First-principles data

Q: What does scalar-relativistic ωB97M-V give for a neutral Li atom interacting with a neutral Au atom in vacuum (lowest electronic state found, head-on collision, by centre-of-mass energy) (remark: not checked against measurements)?
A: The distance of closest approach (at 1000 eV) is 0.3583 Å and the distance of closest approach (at 3000 eV) is 0.224 Å.

Q: What does ωB97M-V//ωB97X-D3(BJ) give for gaseous Mo(CO)(PMe3) (name: carbonyl(trimethylphosphine)molybdenum) (remark: not checked against measurements; spin-contaminated)?
A: The vertical electron affinity is 0.48 eV.

Q: What does r²SCAN+rVV10 give for t-KNbO3(001) (space group P4mm) between Ru-terminated RuAl(001) electrodes in short circuit (17 cation planes thick, ending in NbO2, CsCl-type RuAl strained to fit the film, abrupt single-domain model) (remark: the same calculation in HSE06 missed its lab check; the electrode is strained by up to 5.8%; sensitive to the k-mesh; carriers spilled into the film in r2SCAN+rVV10, so barriers and fields reflect a pinned band edge, not the interface)?
A: The electron barrier (interface that the polarization points away from) is 0.50 eV, the electron barrier (interface that the polarization points toward) is -0.39 eV, the hole barrier (interface that the polarization points away from) is 1.48 eV and the hole barrier (interface that the polarization points toward) is 2.36 eV.

Task: estimate the RPBE ΔSCF on r²SCAN+rVV10 geometries result for a C atom (bonded to 2 O and C, and to Ru of the surface) of intact adsorbed CF3COOH on clean RuAl(110) slab (coverage 1.00 per nm²) (remark: its lab check passed, but had no case like this).
Answer: core-level C 1s binding energy (from the Fermi level, calibrated to one measured line) 286.90 eV

Q: What does PBE0-D3(BJ) give for gaseous Ti(NMe2)3(OEt)?
A: The dipole moment is 0.49 D, the HOMO energy is -5.88 eV, the computed HOMO-LUMO gap is 5.50 eV, the zero-point energy is 826.3 kJ/mol, the standard entropy at 298 K is 615 J/(mol K) and the harmonic wavenumber of the strongest infrared band is 2968 cm-1.

Task: estimate the HSE06-D3(BJ)//r²SCAN+rVV10 result for the reaction SiH4(g) → SiH3* + H* (dissociative adsorption) at two neighbouring rebonded atoms at a step's foot (bare Si and bare Si) on clean Si(001)-(2×1) terraces separated by rebonded SB steps (4.73 nm² cell) (remark: r2SCAN+rVV10 missed its lab check on barriers; the steps were kept buckled, though a level form with spins is lower in some methods).
Answer: activation barrier (from the adsorbed state) 0.18 eV and transition-state energy (relative to the separated reactants) -0.37 eV

Q: What does HSE06//r²SCAN+rVV10 give for initially bare α-quartz SiO2(0001), closed by siloxane bridges, after adsorbing 3.5 HBr per nm² (1.44 nm² cell) (remark: a rebuilt layer, which a real surface needn't reach)?
A: The shift of the vacuum level from the unmodified surface (against the potential deep in the slab) is -0.62 eV.

Task: estimate the r²SCAN+rVV10 result for WCl5 adsorbed on amorphous Al2O3 with 7.2 OH per nm² (1.11 nm² cell) (remark: not checked against measurements; includes a surface proton's move; one patch of a glass that a learned potential made; the adsorbed molecule has a nearly broken bond; the slab has a lower form).
Answer: molecular adsorption energy (negative if bound) -2.25 eV